Calculated properties

NdK3P2S8 (space group P2_1/c); r2SCAN+rVV10; formation energy: -1.26 eV/atom
AlSc3 (space group P6_3/mmc); DFT (r2SCAN); formation energy: -0.28 eV/atom
PdK2F5 (space group P4/mmm); DFT (r2SCAN); formation energy: -2.33 eV/atom
CuNiSnO4 (space group Imma); r2SCAN+U; formation energy: -1.34 eV/atom
C13H11FeNO (space group P-1); r2SCAN+rVV10; formation energy: -0.02 eV/atom
Cu2KCs2F7 (space group I4/mmm); DFT (r2SCAN); formation energy: -2.44 eV/atom
Ga2InTlCl8 (space group P-3); r2SCAN+rVV10; formation energy: -1.33 eV/atom
La2I2Cl (space group R-3m); r2SCAN+rVV10; formation energy: -1.75 eV/atom
Mg2TiO5B (space group Pbam); r2SCAN+U; formation energy: -3.05 eV/atom
Zn3NpP3 (space group P6_3/mmc); DFT (r2SCAN); formation energy: -0.68 eV/atom
Ba3Sb2(PO4)4 (space group C2/c); DFT (r2SCAN); formation energy: -2.63 eV/atom
Ba2PtSnO6 (space group R-3m); DFT (r2SCAN); formation energy: -2.04 eV/atom
PdNi14Co (space group Amm2); DFT (r2SCAN); formation energy: 0.04 eV/atom
In3Pt2Sc2Ge (space group Cm); DFT (r2SCAN); formation energy: -0.76 eV/atom
C10H7Cl2NO (space group P-1); r2SCAN+rVV10; formation energy: -0.12 eV/atom
Ag2Co2La7 (space group Imm2); DFT (r2SCAN); formation energy: -0.04 eV/atom